[DD-RSH-CAM with spin-orbit coupling] BaSrAg4Si2S8 (P222): calculated electronic band gap = 2.37 eV